| formula | space group | system | theory | remark | result |
|---|---|---|---|---|---|
| CaNi₂O₅ | Pmmn | (100) surface, t_film = 7.2 Å | r2SCAN+rVV10 | - | net magnetic moment μ 0.25 μ_B/atom |
| CuTa₂O₆ | Imm2 | (100) surface, t_film = 5.7 Å | r2SCAN+D3(BJ)-ATM | - | net magnetic moment μ 0.11 μ_B/atom |
| parkerite-type Ni₃Bi₂Se₂ | - | Al dopant on a Ni site (site 1 of 3), substituted fraction x = 1/12 | GGA-PBEsol | - | DOS within ~0.4 eV of EF 0.418 states/eV per atom |
| LiCN4H2O | P-1 | - | r2SCAN+D4 | - | volume per atom 9.9 A^3/atom |
| PbSnTe₂ | R3m | (11-20) surface, t_film = 6.6 Å | MS2 | - | computed band-gap energy 0.62 eV |
| Mg2Rh3Si | Cmmm | (010) surface, 6.3 Å film | r²SCAN | - | workfunction 4.46 eV |
| CsRbInBr₅ | Pmmm | - | PBEsol+D3 | - | enthalpy of formation -1.79 eV atom⁻¹ |
| Ti₆PdAu | Pm-3 | Pt dopant on a Pd site, substituted fraction x = 1/4 | TM | doubtful: it includes the strain energy of another functional's geometry | energy of substitution -1.21 eV |
| InGaAl₄P₆ | P3m1 | neutral P vacancy (site 6 of 6), simulation box of 36 atoms | r²SCAN | doubtful | net spin magnetic moment per cell 1 Bohr magnetons |
| ordered PbS₀.₉Se₀.₁ | C2/m | neutral S vacancy (site 3 of 5), simulation box of 40 atoms | HSE06 | - | computed widest DOS gap near the Fermi level EF 0.487 eV; computed energy gap between occupied and unoccupied states 0.487 eV |
| VH₄O₂ICl | Cm | - | PBEsol+SOC | not the ground state; doubtful: the cell and its end members may not have kept one structure | ΔH_mix relative to VH₄O₂Cl₂ (C2/m) and VH₄O₂I₂ (C2/m) 21.19 meV/atom |
| Ca2La4As3N2 | I4/mmm | - | GGA-PBEsol | - | DOS within ~0.4 eV of EF 0.233 states/eV per atom |
| Y₂PdGe₂ | P4/mbm | - | GGA-PBEsol | - | DOS within ~0.2 eV of EF 0.605 states/eV per atom; polycrystalline shear modulus in the Voigt-Reuss-Hill approximation 48.24 GPa; Young's modulus (Voigt–Reuss–Hill average) 124.9 GPa; C11 126.7 GPa; C12 83.76 GPa; C13 83.05 GPa |
| Cd₃S₂Te | Imm2 | (010) surface, t_film = 6.4 Å | HSE06 | - | computed band-gap energy 1.94 eV |
| ringwoodite (Mg₂SiO₄) | - | Bi dopant on a Mg site, 6.25% Bi-doped | DD-r2SCANH | - | computed energy gap between occupied and unoccupied states 3.533 eV; net spin magnetic moment per cell 1 Bohr magnetons; maximum spin magnetic moment on a single atom 0.310 Bohr magnetons |
| W3MoSe3Te5 | P3m1 | V substituting for W (next to 6 Se), 1 in 9 | r²SCAN | doubtful: it includes the strain energy of another functional's geometry | energy of substitution -0.55 eV |
| La4PdPS2 | P2/m | - | rev-vdW-DF2 | - | DOS within ~0.4 eV of EF 0.626 states/eV per atom |
| La₂Pt₃NiIn₂ | P3m1 | (11-20) surface, t_film = 9.1 Å | GGA-PBEsol | - | workfunction 3.59 eV |
| Lu₂ScAlO₆ | R3 | Zr dopant on a Sc site, substituted fraction x = 1/4 | HSE06 | - | unit cell dimension a 5.331 Å; unit-cell edge length c 15.53 Å; avg. dopant–NN distance (6 neighbors) 2.157 Å; change in average atomic volume 0.108 % |
| Ca₂Pd₆Si | R-3m | (0001) surface, t_film = 5.0 Å | GGA-PBEsol | - | DOS within ~0.2 eV of EF 0.250 states/eV per atom |
| SrScSb | P4/nmm | (100) surface, t_film = 11.3 Å | r²SCAN | - | average distance from each atom to its closest neighbor 3.130 Å; geometric slab thickness excluding atomic radii 9.585 Å; min. internuclear distance 2.891 Å |
| Sr₆SiSn₂ | P31m | neutral Sr vacancy (11-fold site), supercell size: 27 atoms, reference: pure elements | HSE06 | doubtful: it includes the strain energy of another functional's geometry | energy of formation 1.93 eV |
| Ru₂Ni₂Cu₃ | R3m | (11-20) surface, t_film = 6.4 Å | HISS | doubtful | workfunction 4.32 eV |
| Ti₇As₂S₂ | Imm2 | - | HSE06 | - | DOS within ~0.4 eV of EF 0.440 states/eV per atom |